Calculated properties

compound & space group & theory & result \\
\hline
LiInAlBr5 & #15 & r²SCAN+rVV10 & zz component of the Li electric-field-gradient tensor in its principal axis system -0.21 ×10²¹ V/m²; lithium electric field gradient (EFG) asymmetry parameter 0.08; Li quadrupolar coupling magnitude 0.207 MHz; highest pure quadrupole resonance frequency of lithium 0.104 MHz; zz component of the In electric-field-gradient tensor in its principal axis system -8.58 ×10²¹ V/m²; indium electric field gradient (EFG) asymmetry parameter 0.36 \\
Li4TaVO6 & #5 & r²SCAN+U & zz component of the Ta electric-field-gradient tensor in its principal axis system 6.74 ×10²¹ V/m²; tantalum electric field gradient (EFG) asymmetry parameter 0.22; Ta quadrupolar coupling magnitude 516 MHz; highest pure quadrupole resonance frequency of tantalum 110 MHz; zz component of the V electric-field-gradient tensor in its principal axis system -7.66 ×10²¹ V/m²; vanadium electric field gradient (EFG) asymmetry parameter 0.08 \\
Ba4Sb6O19 & I23 & r²SCAN with spin–orbit coupling & spin-orbit split-off energy 0.038 eV; spin splitting ΔE_VB 1 meV; energy separation of the spin-split conduction bands 0.00 meV \\
MgNiFe4O8 & #12 & r²SCAN+U & band gap pressure coefficient -9.6 meV/GPa; calculated volume deformation potential of the band gap a_V 1.84 eV; logarithmic derivative of the magnetic moment with respect to volume 0.14; bulk modulus under hydrostatic loading 191 GPa \\
Mg2MoO4(SeO3) & #4 & DFT (r2SCAN) & electron m* (∥ a) 8.3 m_0; m_e* (⊥ ab) 21 m_0; electron effective mass along the b axis 32 m_0 \\
Mn5FeO12 & #12 & r²SCAN+U+rVV10 & nearest-neighbour Fe–O distance 1.89 Å; nearest-neighbour Mn–O distance 1.90 Å \\
LiRu2O4 & #62 & DFT (r2SCAN) & formation energy -1.30 eV per atom \\
fcc Nd & Fm-3m & DFT (r2SCAN) & Nd 5d partial density of states at the Fermi level per eV per Nd atom 1.21 \\